DFT results

- triclinic C$_{10}$H$_{14}$O$_3$Se in P$\bar{1}$: r²SCAN+rVV10 n(C 2p) per atom summed over filled states 2.7, occupied C 2p band center relative to the valence band maximum -5.42 eV, n(H 1s) per atom summed over filled states 0.7, occupied H 1s band center relative to the valence band maximum -5.50 eV, n(O 2p) per atom summed over filled states 4.4, occupied O 2p band center relative to the valence band maximum -4.31 eV
- orthorhombic ZrRh in Cmcm: DFT (r2SCAN) n(Zr 4d) per atom summed over filled states 2.9, occupied Zr 4d band centre relative to E$_F$ -2.58 eV, n(Rh 4d) per atom summed over filled states 8.3, occupied Rh 4d band centre relative to E$_F$ -2.96 eV
- monoclinic Bi$_2$CuMnO$_6$ in C2/m: r²SCAN+U n(Mn 3d) per atom summed over filled states 4.8, occupied Mn 3d band center relative to the valence band maximum -4.22 eV, n(O 2p) per atom summed over filled states 5.0, occupied O 2p band center relative to the valence band maximum -3.10 eV
- LiAlSi4O10 in P2/c: DFT (r2SCAN) n(Al 3p) per atom summed over filled states 0.7, occupied Al 3p band center relative to the valence band maximum -3.39 eV, n(Si 3p) per atom summed over filled states 0.9, occupied Si 3p band center relative to the valence band maximum -4.42 eV, n(O 2p) per atom summed over filled states 5.2, occupied O 2p band center relative to the valence band maximum -2.54 eV
- monoclinic Ba$_2$MgO$_3$ in C2/c: DFT (r2SCAN) n(Ba 5p) per atom summed over filled states 5.9, occupied Ba 5p band center relative to the valence band maximum -10.70 eV, n(O 2p) per atom summed over filled states 5.5, occupied O 2p band center relative to the valence band maximum -0.90 eV
- MgAu8Al2 in P-1: DFT (r2SCAN) n(Au 5d) per atom summed over filled states 9.7, occupied Au 5d band centre relative to E$_F$ -4.92 eV, n(Al 3p) per atom summed over filled states 2.6, occupied Al 3p band centre relative to E$_F$ -4.35 eV
- Ba2GeS5 in Cm: r²SCAN+rVV10 n(Ba 5p) per atom summed over filled states 6.0, occupied Ba 5p band center relative to the valence band maximum -12.65 eV, n(Ge 4s) per atom summed over filled states 1.2, occupied Ge 4s band center relative to the valence band maximum -10.19 eV, n(Ge 4p) per atom summed over filled states 2.3, n(S 3p) per atom summed over filled states 4.8
- orthorhombic NaBH$_4$ in Pnma: DFT (r2SCAN) n(B 2p) per atom summed over filled states 2.9, occupied B 2p band center relative to the valence band maximum -1.02 eV, n(H 1s) per atom summed over filled states 1.0, occupied H 1s band center relative to the valence band maximum -2.27 eV
- orthorhombic YPd$_3$Au$_2$ in Cmmm: DFT (r2SCAN) n(Y 4d) per atom summed over filled states 2.0, occupied Y 4d band centre relative to E$_F$ -3.31 eV, n(Pd 4d) per atom summed over filled states 9.4, occupied Pd 4d band centre relative to E$_F$ -2.66 eV, n(Au 5d) per atom summed over filled states 9.7, occupied Au 5d band centre relative to E$_F$ -4.48 eV
- orthorhombic La$_3$BiSb$_2$ in Immm: r²SCAN+rVV10 n(La 5d) per atom summed over filled states 1.9, n(La 4f) per atom summed over filled states 0.2, occupied La 4f band centre relative to E$_F$ -1.15 eV, n(Bi 6s) per atom summed over filled states 1.6, occupied Bi 6s band centre relative to E$_F$ -10.14 eV, n(Bi 6p) per atom summed over filled states 3.7
- tetragonal Tl$_3$Cu$_2$F$_7$ in I4/mmm: r²SCAN+U n(Tl 6s) per atom summed over filled states 1.9, occupied Tl 6s band center relative to the valence band maximum -2.29 eV, n(Tl 6p) per atom summed over filled states 0.5, occupied Tl 6p band center relative to the valence band maximum -3.39 eV, n(Cu 3d) per atom summed over filled states 9.1, occupied Cu 3d band center relative to the valence band maximum -3.47 eV
- Cs2CdCrCl6 in I4/mmm: r²SCAN+U+rVV10 n(Cl 3p) per atom summed over filled states 5.7, occupied Cl 3p band center relative to the valence band maximum -3.48 eV
- K3H2Br in P-3m1: r²SCAN+rVV10 n(K 3p) per atom summed over filled states 6.0, occupied K 3p band center relative to the valence band maximum -12.73 eV, n(H 1s) per atom summed over filled states 1.6, occupied H 1s band center relative to the valence band maximum -0.15 eV, n(Br 4p) per atom summed over filled states 5.8, occupied Br 4p band center relative to the valence band maximum -1.72 eV
- orthorhombic K$_3$AuPb$_4$ in Pmmn: DFT (r2SCAN) n(K 3p) per atom summed over filled states 6.0, occupied K 3p band center relative to the valence band maximum -15.20 eV, n(Au 5d) per atom summed over filled states 9.7, occupied Au 5d band center relative to the valence band maximum -4.06 eV, n(Pb 6s) per atom summed over filled states 1.7, occupied Pb 6s band center relative to the valence band maximum -8.02 eV
- YbTh(PO4)2 in C2: DFT (r2SCAN) n(Th 5f) per atom summed over filled states 0.6, occupied Th 5f band center relative to the valence band maximum -6.85 eV, n(P 3p) per atom summed over filled states 1.0, occupied P 3p band center relative to the valence band maximum -10.16 eV, n(O 2p) per atom summed over filled states 4.6, occupied O 2p band center relative to the valence band maximum -7.67 eV
- orthorhombic La$_2$CuGe$_6$ in Amm2: DFT (r2SCAN) n(La 5d) per atom summed over filled states 2.3, occupied La 5d band centre relative to E$_F$ -2.64 eV, n(La 4f) per atom summed over filled states 0.2, occupied La 4f band centre relative to E$_F$ -1.81 eV, n(Cu 3d) per atom summed over filled states 9.7, occupied Cu 3d band centre relative to E$_F$ -3.97 eV
- tetragonal V$_2$Ni$_9$Ag in P4/mmm: DFT (r2SCAN) n(V 3d) per atom summed over filled states 3.9, occupied V 3d band centre relative to E$_F$ -2.83 eV, n(Ni 3d) per atom summed over filled states 8.8, occupied Ni 3d band centre relative to E$_F$ -2.07 eV, n(Ag 4d) per atom summed over filled states 9.8, occupied Ag 4d band centre relative to E$_F$ -5.23 eV
- rhombohedral Sc$_2$AlCrS$_6$ in R3: DFT (r2SCAN) n(Sc 3d) per atom summed over filled states 1.6, n(Al 3p) per atom summed over filled states 1.7, n(Cr 3d) per atom summed over filled states 4.7, occupied Cr 3d band center relative to the valence band maximum -2.12 eV, n(S 3p) per atom summed over filled states 4.8, occupied S 3p band center relative to the valence band maximum -2.47 eV
- triclinic C$_{10}$H$_8$Br$_2$Cl$_2$N$_2$Pt in P$\bar{1}$: r²SCAN+rVV10 n(N 2p) per atom summed over filled states 3.4, occupied N 2p band center relative to the valence band maximum -6.21 eV, n(H 1s) per atom summed over filled states 0.7, occupied H 1s band center relative to the valence band maximum -6.69 eV, n(Pt 5d) per atom summed over filled states 8.5, occupied Pt 5d band center relative to the valence band maximum -1.78 eV
- triclinic C$_{19}$H$_{17}$NS in P$\bar{1}$: r²SCAN+rVV10 n(C 2p) per atom summed over filled states 2.9, occupied C 2p band center relative to the valence band maximum -4.30 eV, n(H 1s) per atom summed over filled states 0.7, occupied H 1s band center relative to the valence band maximum -5.28 eV, n(N 2p) per atom summed over filled states 3.6, occupied N 2p band center relative to the valence band maximum -3.06 eV
- triclinic Na$_4$Al$_3$Si$_9$O$_{24}$Cl in P1: DFT (r2SCAN) n(Al 3p) per atom summed over filled states 0.7, occupied Al 3p band center relative to the valence band maximum -3.73 eV, n(Si 3p) per atom summed over filled states 0.9, occupied Si 3p band center relative to the valence band maximum -4.88 eV, n(O 2p) per atom summed over filled states 5.2, occupied O 2p band center relative to the valence band maximum -3.00 eV
- matlockite (PbClF) in P4/nmm: DFT (r2SCAN) n(F 2p) per atom summed over filled states 5.6, occupied F 2p band center relative to the valence band maximum -3.12 eV
- trigonal Y$_2$Ir$_{12}$Si$_7$ in P$\bar{3}$: DFT (r2SCAN) n(Y 4d) per atom summed over filled states 2.1, occupied Y 4d band centre relative to E$_F$ -3.08 eV, n(Ir 5d) per atom summed over filled states 8.1, occupied Ir 5d band centre relative to E$_F$ -3.31 eV, n(Si 3p) per atom summed over filled states 2.8, occupied Si 3p band centre relative to E$_F$ -4.80 eV
- monoclinic C$_{17}$H$_{16}$O in P2$_1$: r²SCAN+rVV10 n(C 2p) per atom summed over filled states 2.9, occupied C 2p band center relative to the valence band maximum -5.10 eV, n(H 1s) per atom summed over filled states 0.7, occupied H 1s band center relative to the valence band maximum -5.99 eV, n(O 2p) per atom summed over filled states 4.2, occupied O 2p band center relative to the valence band maximum -4.99 eV